compound  space group  system  method  remark  result
the aqueous oxidation of the Si-Si bond of Si(SiH3)2F-SiH3 (a cluster model of silicon) by H2O2  -  3 further explicit waters, etchant at 1 mol/L, multistep oxidation  r2SCAN-D4/SMD//B3LYP-D4  this method missed its lab check  Gibbs energy of the reactant complex relative to the separated reactants (25 °C) 28.8 kJ/mol; Gibbs energy of the intermediate relative to the separated reactants (adduct, 25 °C) 41.5 kJ/mol; Gibbs energy of the second transition state relative to the separated reactants (Si-O forms, Si-Si breaks, O-O breaks and H transfer, 25 °C) 39.8 kJ/mol; Gibbs energy of the product complex relative to the separated reactants (25 °C) -484.3 kJ/mol
hydroxylated α-cristobalite SiO2(101) (4.9 OH/nm², single silanols)  -  etch step (*O)Si(OH)3 + H2O(g) → *OH + Si(OH)4(g) (H2O breaking the last Si-O back bond; once the site has reacted with 2 H2O), simulation cell of 1.63 nm²  HSE06-D3(BJ)//r2SCAN+rVV10 with a ωB97M-V cluster correction  r2SCAN+rVV10 missed its lab check on barriers; a higher saddle may lie on the way  activation barrier (from the adsorbed state) 1.75 eV; transition-state energy (relative to the separated reactants) 1.01 eV; reverse barrier (from the adsorbed products) 1.31 eV
gas-phase dissociative ionization e⁻ + IrCp(CO)(PF3) → IrCp(PF3)⁺ + CO + 2 e⁻  -  -  r2SCAN-D4//ωB97X-D3(BJ)  not checked against measurements  thermochemical threshold energy at 0 K 10.22 eV
aqueous Ge-H scission on germanium (Ge(GeH3)2F-H cluster) with F⁻ as the etching species  -  plus 3 explicit H2O, etchant conc. 1 M, proceeding associatively  ωB97M-V/C-PCM//B3LYP-D4  this method missed its lab check; the change with temperature is unreliable; ωB97M-V's barriers for Ge and SiGe are far above those from measured etch rates  log10 of the Eyring rate per bond in s⁻¹ (80 °C, 1 mol/L of etchant) -11.9
InP  F-43m  gallium replacing indium at the intrinsic stacking fault on the (111) plane, charge state 0, relative to its bulk site  HSE06 on r2SCAN geometries (VASP)  not checked against measurements  site energy (0.4 Å from the fault's middle towards the cation face, in hexagonal stacking) 0.016 eV; site energy (3.0 Å from the fault's middle towards the anion face, in hexagonal stacking) 0.016 eV; site energy (3.9 Å from the fault's middle towards the cation face, in cubic stacking) 0.000 eV
Mo  Im-3m  in tension along [210], other stresses relaxed  r2SCAN meta-GGA  -  distance between the Mo-Mo neighbours that the load stretches most (at 12.5% tensile strain) 3.427 Å; distance between the Mo-Mo neighbours that the load stretches most (at 13.4% tensile strain) 3.451 Å; distance between the Mo-Mo neighbours that the load stretches most (at 15% tensile strain) 3.502 Å; distance between the Mo-Mo neighbours that the load stretches most (at 17.5% tensile strain) 3.590 Å
gas-phase dissociative electron attachment e⁻ + CuMe → Cu⁻ + CH3  -  -  r2SCAN-D4//ωB97X-D3(BJ)  not checked against measurements  thermochemical threshold energy at 0 K 1.18 eV
OH-terminated amorphous TiO2 (4.1 OH nm⁻²)  -  reaction O-H* + Ru(EtCp)2 → O-Ru(EtCp)* + EtCpH (Ru(EtCp)2 = bis(ethylcyclopentadienyl)ruthenium) at a full inhibitor layer of acetylacetone (enol) (bound by Hacac + OH* → C5H7O2* + H2O; 2.0 per nm²), less one molecule per cell,, A = 1.46 nm², P = 10 Pa  transition-state theory on rev-vdW-DF2//r2SCAN+rVV10  not checked against measurements; one patch of a glass that a learned potential made; with estimated vibrations  log10 of the net rate per site in s⁻¹, ignoring competing reactions (150 °C) -20.0; log10 of the net rate per site in s⁻¹, ignoring competing reactions (250 °C) -16.5; log10 of the net rate per site in s⁻¹, ignoring competing reactions (350 °C) -14.1